{"compound": "Al4CO4", "space_group": "Cmc21", "system": "Au substituting for Al (site 3 of 3), 1 in 24", "method": "DFT-HSE06", "lattice constant a [Å]": 5.772, "lattice constant b [Å]": 8.535, "lattice constant c [Å]": 9.162, "mean distance from the doped site to its 4 nearest neighbours [Å]": 2.152, "change in volume per atom [%]": 1.185}
{"compound": "monoclinic hafnium disilicide (HfSi2)", "space_group": "#15", "method": "DFT-r2SCAN", "lattice constant a [Å]": 3.657, "lattice constant b [Å]": 14.59, "lattice constant c [Å]": 3.640}
{"compound": "tetragonal W2IrPt", "space_group": "#123", "method": "DFT-r2SCAN", "lattice constant a [Å]": 2.736, "lattice constant c [Å]": 8.056, "density [g/cm³]": 20.79, "mean distance to the nearest neighbour [Å]": 2.736, "shortest distance between two atoms [Å]": 2.736}
{"compound": "hexagonal MgNiP", "space_group": "#194", "method": "DFT-r2SCAN", "lattice constant a [Å]": 3.730, "lattice constant c [Å]": 7.394}
{"compound": "monoclinic ordered Cd0.625Hg0.375Te", "space_group": "#8", "system": "Zn(Hg) (site 1 of 3), site fraction 1/6", "method": "DFT-r2SCAN", "lattice constant a [Å]": 30.27, "lattice constant b [Å]": 4.622, "lattice constant c [Å]": 8.006, "mean distance from the doped site to its 4 nearest neighbours [Å]": 2.686, "change in volume per atom [%]": -1.348}
{"compound": "orthorhombic TaNb2W4Mo", "space_group": "#47", "method": "DFT-r2SCAN", "lattice constant a [Å]": 4.527, "lattice constant b [Å]": 4.545, "lattice constant c [Å]": 6.421}
{"compound": "orthorhombic Nb2TiVO8", "space_group": "#44", "system": "F(O) (site 1 of 4), site fraction 1/24", "method": "DFT-r2SCAN", "lattice constant a [Å]": 6.738, "lattice constant b [Å]": 6.654, "lattice constant c [Å]": 6.030, "mean distance from the doped site to its 3 nearest neighbours [Å]": 2.176, "change in volume per atom [%]": 1.053}
{"compound": "CaZr5N6", "system": "(010)-oriented slab, ~15 Å thick ({110} of the parent cubic lattice)", "method": "DFT-PBEsol", "lattice constant a [Å]": 5.614, "lattice constant b [Å]": 5.617, "mean distance to the nearest neighbour [Å]": 2.212, "height between the outermost atoms [Å]": 12.88}
{"compound": "tetragonal MgY2Rh", "space_group": "#123", "method": "DFT-r2SCAN", "lattice constant a [Å]": 3.503, "lattice constant c [Å]": 7.821}
{"compound": "CsKZnSn", "space_group": "Amm2", "system": "Ba substituting for K, 1 in 8", "method": "DFT-r2SCAN", "lattice constant a [Å]": 6.577, "lattice constant b [Å]": 11.59, "lattice constant c [Å]": 8.504, "mean distance from the doped site to its 15 nearest neighbours [Å]": 4.184, "change in volume per atom [%]": -0.736}
{"compound": "trigonal Ti2Ge", "space_group": "#157", "system": "Zn(Ge) (site 1 of 2), site fraction 1/9", "method": "DFT-r2SCAN", "lattice constant a [Å]": 6.957, "lattice constant c [Å]": 3.487, "mean distance from the doped site to its 9 nearest neighbours [Å]": 2.608, "change in volume per atom [%]": -0.037}
{"compound": "tetragonal Ti2AlSn", "space_group": "#123", "system": "Mo(Ti), site fraction 1/16", "method": "DFT-r2SCAN", "lattice constant a [Å]": 4.073, "lattice constant c [Å]": 4.184, "mean distance from the doped site to its 12 nearest neighbours [Å]": 2.891, "change in volume per atom [%]": -0.434}
{"compound": "monoclinic MgCd4HgTe6", "space_group": "#8", "system": "Cl(Te) (site 1 of 6), site fraction 1/18", "method": "DFT-r2SCAN", "lattice constant a [Å]": 15.42, "lattice constant b [Å]": 4.668, "lattice constant c [Å]": 13.09, "mean distance from the doped site to its 4 nearest neighbours [Å]": 3.043, "change in volume per atom [%]": 1.067}
{"compound": "monoclinic ordered GeSb2S1.5Te2.5", "space_group": "#8", "method": "r2SCAN+rVV10", "lattice constant a [Å]": 7.119, "lattice constant b [Å]": 4.109, "lattice constant c [Å]": 26.90}
{"compound": "monoclinic ordered W0.5Mo0.5S1.25Se0.75", "space_group": "#8", "method": "r2SCAN+D3(BJ)", "lattice constant a [Å]": 25.99, "lattice constant b [Å]": 3.216, "lattice constant c [Å]": 5.566, "β of the conventional cell [°]": 101.9}
{"compound": "triclinic ordered CdSiP1.5As0.5", "space_group": "#1", "method": "DFT-HSE06", "lattice constant a [Å]": 10.51, "lattice constant b [Å]": 10.51, "lattice constant c [Å]": 11.54}